Computed values

* Ba6SrCa2Zn3 [Cmm2]: r2SCAN Ca–neighbour distance averaged over the 4 closest atoms 3.249 Å